crystal & space group & case & method & remark & surface formation energy [J m⁻²] \\
\hline
TbKS2(10-14) & R-3m & - & r2SCAN & - & 0.44 \\
Ni2Mg3(1 1 1) & P4_2/mnm & no spin & r2SCAN & - & 1.23 \\
Zr3Ta2Ga3C & P4/mmm & (103) surface & r2SCAN & - & 1.66 \\
Gd3SiO5N & Cmc21 & (221) surface & r2SCAN & may be polar & 1.23 \\
Ni2Zr3Si3(0 0 1) & Pnma & no spin & r2SCAN & - & 1.77 \\
Mn2GeC(10-12) & P6_3/mmc & - & r2SCAN & - & 1.43 \\
TaHfBa2O6(0 0 1) & P4/mmm & - & r2SCAN & - & 1.17 \\
calcite-type lutetium orthoborate(10-14) & - & - & r2SCAN & - & 0.99 \\
In2Tl2PtPd3Ba2(2 0 1) & P-4m2 & - & r2SCAN & - & 0.72 \\
WKO3(1 1 0) & Pn-3 & - & r2SCAN+rVV10 & may be polar & 1.07 \\
AlAu(1 1 0) & Pnma & - & LDA & - & 1.32 \\
SnZnLi2Se2S2(1 1 0) & Pc & - & r2SCAN & - & 0.33 \\